Calculated properties

Crystal & Symmetry & System & Method & Remark & Result \\
\hline
SiC (4H polytype, (000$\bar{1}$) surface, each top C singly H-terminated) & - & etch step (*Si)3CH + HF(g) → (*Si)3CF + H2(g) (HF replacing H), 0.98 nm² cell & transition-state theory on HSE06-D3(BJ)//r2SCAN+rVV10 & r2SCAN+rVV10 missed its lab check on barriers; on the hexagonally stacked one of this polytype's two terraces & common logarithm of the rate in s⁻¹ per empty site for crossing the barrier from the gas at 1 Torr and 25 °C -62.4; common logarithm of the rate in s⁻¹ per empty site for crossing the barrier from the gas at 1 Torr and 250 °C -33.9; common logarithm of the rate in s⁻¹ per empty site for crossing the barrier from the gas at 1 Torr and 600 °C -18.5; log10 of the rate constant in s⁻¹ for reaction from the adsorbed state at 25 °C -56.6; log10 of the rate constant in s⁻¹ for reaction from the adsorbed state at 250 °C -27.0 \\
WC & P-6m2 & B trapped at a vacancy of W, B next to 2 C & r2SCAN & - & lowest of the three local vibrational mode energies of B (host atoms fixed) 34 meV; intermediate ħω of the three localized B modes in a rigid host lattice 88 meV; ħω_max of the three B modes (fixed host) 115 meV \\
reaction Rh(cod)(Cp)* → Rh(cyclo[CCHCHCHCH])(cod)* + H* on Rh(111) precovered with 7.6 O per nm² & - & 1.57 nm² cell, cod: 1,5-cyclooctadiene & harmonic transition-state theory on optB88-vdW//rev-vdW-DF2 & the same calculation in rev-vdW-DF2 missed its lab check on clean surfaces' barriers; the layer has a lower arrangement that the search missed; the layer rearranges into a higher form than its reference, and a lower one may exist; the search may have missed a lower arrangement of the layer; any barrier to entering the layer is left out; may be too fast, as any rise to the separated fragments isn't counted & log10 of the reactive uptake coefficient at 300 °C, excluding site blocking by the layer 0.0 \\
hydroxyl-covered m-HfO$_{2}$($\bar{1}$11) with terminal OH at 2.3/nm², bridging OH at 2.3/nm² and H$_{2}$O at 2.3/nm² & - & Zr atom (in C9H17N2Zr; bonded to 2 N and 5 C, and to 2 O of the surface) of the adsorbed product of the step O-H* + ZrCp(NMe2)3 → O-Zr(C5H5)(NMe2)2* + HNMe2, coverage 0.76 per nm² & r2SCAN ΔSCF on r2SCAN+rVV10 geometries & not checked against measurements; the product may have lower forms; less sure for a transition metal in a compound & Zr 3d5/2 chemical shift relative to Zr bonded to 3 N and 5 C in gaseous cyclopentadienyltris(dimethylamido)zirconium 0.03 eV; initial-state part of the Zr 3d5/2 shift (relative to Zr bonded to 3 N and 5 C in gaseous ZrCp(NMe2)3) 0.81 eV; final-state (screening) part of the Zr 3d5/2 shift (relative to Zr bonded to 3 N and 5 C in gaseous ZrCp(NMe2)3) -0.78 eV \\